Simulation summary

[r2SCAN+rVV10] free-standing 6-cation-layer (01-11) slab of hexagonal P-3m1 La2O3, orientation referred to a 3.9 Å × 3.9 Å × 6.1 Å cell, 2×1 periodic cell, after adsorption of 3 NH3 per 55 Å² on each face (remark: not checked against measurements): mean cation Bader charge in cation layer 1 (counted from the surface, mean of both faces) = 2.10 e, mean cation Bader charge in cation layer 2 (counted from the surface, mean of both faces) = 2.08 e, mean cation Bader charge in cation layer 3 (counted from the surface, mean of both faces) = 2.08 e
[transition-state theory on RPBE//r2SCAN+rVV10] hydroxylated monoclinic ZrO2(001), with 7.5 bridging OH per nm², reaction O-H* + InMe3 → O-InMe2* + CH4 (first ligand exchange), 1.07 nm² cell (remark: r2SCAN+rVV10 missed its lab check on barriers): log10 of the rate of crossing the barrier in s⁻¹ (from the gas at 1 Torr, per free site, 400 °C) = -4.6
[r2SCAN ΔSCF] amorphous 3:2:1 indium-gallium-zinc oxide, In atom (neighbours O at 2.07, 2.11, 2.20, 2.23 and 2.36 Å; H at 1.79 Å; nearest metal Ga at 2.92 Å; 1.79 Å from the defect) at interstitial H (charge -1; as H on metal; nearest metals In at 1.8 Å, Ga at 2.0 Å, Zn at 2.0 Å, Ga at 2.8 Å and Ga at 3.1 Å) (remark: not checked against measurements; a learned potential made the glass; usually not the lowest form at this charge; without the cell's charged background, about 0.2 eV higher per unit of positive charge): core-level In 3d binding-energy shift (relative to its element's mean in the defect-free film) = 0.04 eV
[DD-r2SCAN] zinc-blende InP (space group F-43m), Re on In's site, in its lowest form at each charge: transition level above valence band (+1/0) = 0.59 eV, pressure coefficient of the transition level's height above the valence band (+1/0) = -19 meV/GPa, pressure coefficient of the transition level's depth below the conduction band (+1/0) = 106 meV/GPa
[r2SCAN with HSE06 band edges] rhombohedral yttrium oxyfluoride (space group R-3m, no. 166), Si(F) defect (remark: the host's gap may be too narrow): transition level below conduction band (0/-1) = 1.74 eV, transition level below conduction band (-1/-2) = 1.43 eV
[r2SCAN] amorphous 3:1:2 indium-gallium-zinc oxide, O atom (bonded to 3 In; 3.71 Å from the defect) at an O vacancy with one H 2.0 Å away (charge -1; as H on metal; the missing O was bonded to 3 In; the metals nearest to the vacant site are In at 1.7 Å, In at 1.7 Å, In at 2.2 Å, Ga at 3.6 Å and Ga at 3.6 Å) (remark: not checked against measurements; a learned potential made the glass; metals trap two of the electrons, and in HSE06 such forms are almost never as stable as charge +1; without the cell's charged background, about 0.2 eV higher per unit of positive charge; with the core hole its sign may differ): initial-state O 1s binding-energy shift (relative to its element's mean in the defect-free film) = -0.40 eV, initial-state O 1s binding-energy shift (relative to the same atom without the defect) = 0.03 eV
[r2SCAN on HSE06 geometries] HZO (HfZrO4) (space group Pc, no. 7), F(O)-W(Hf) complex, polar orthorhombic phase, Hf and Zr in alternate (001) planes, charge +1, spin 1, on the O site with 2 Hf and 1 Zr at a mean 2.11 Å, about C1 symmetry, nucleus: Zr with 7 O at 2.03 to 2.29 Å, 3.38 Å from the atom with the most spin: net spin on the atom (in its Voronoi cell) = 0.007 electrons
[PBEsol on r2SCAN+rVV10 geometries] ferroelectric Pca2_1 ZrO2(111) film sandwiched between Ru(0001) electrodes under short-circuit conditions, t = 10 cation layers, hcp Ru strained to film, monodomain, abrupt interfaces, P = 0 for cubic fluorite (remark: the same calculation in HSE06 missed its lab check): electron barrier (interface that the polarization points away from) = 1.38 eV, electron barrier (interface that the polarization points toward) = 1.60 eV, hole barrier (interface that the polarization points away from) = 2.44 eV, hole barrier (interface that the polarization points toward) = 2.22 eV
[RPBE//rev-vdW-DF2] the reaction HfHCp(NH)* → HfCp(NH)* + H* on Hf/N-terminated HfN(100): activation barrier from the adsorbed reactant = 1.18 eV
[HSE06] corundum (alumina), Ga(Al)-O(i) complex, charge -1, spin 1/2, about C1 symmetry, nucleus: Al with 6 O at 1.83 to 2.05 Å, 1.85 Å from the atom with the most spin (remark: this charge is never the stable one; the isotropic part lacks core polarization): principal ²⁷Al hyperfine value (smallest in size) = -11.6 MHz, principal ²⁷Al hyperfine value (middle in size) = -13.6 MHz, principal ²⁷Al hyperfine value (largest in size) = -14.2 MHz
[r2SCAN] gallium zinc oxide (amorphous, 2 Ga per 1 Zn), O atom (bonded to 2 Ga and 2 Zn; 2.91 Å from the defect) (the lower in shift of 2 such) at an O vacancy holding one H (charge +1; as H on metal; the missing O was bonded to 3 Ga; nearest metals Ga at 1.6 Å, Ga at 2.7 Å, Ga at 3.2 Å, Ga at 3.4 Å and Zn at 3.4 Å) (remark: not checked against measurements; a learned potential made the glass; without the cell's charged background, about 0.2 eV higher per unit of positive charge; with the core hole its sign may differ): initial-state O 1s binding-energy shift (relative to its element's mean in the defect-free film) = -0.06 eV, initial-state O 1s binding-energy shift (relative to the same atom without the defect) = 0.09 eV
[optB86b-vdW on r2SCAN geometries] tetragonal niobium trialuminide (NbAl3) (space group I4/mmm, no. 139), Co in solid solution, chemical potentials bounded by the elemental phases or spontaneous vacancy formation, competing compounds not considered (remark: the same calculation in r2SCAN missed its lab check): equilibrium activation energy of diffusion by Al vacancies, from its most stable site (Nb-rich) = 2.97 eV, equilibrium activation energy of diffusion by Al vacancies, from its most stable site (Al-rich) = 4.81 eV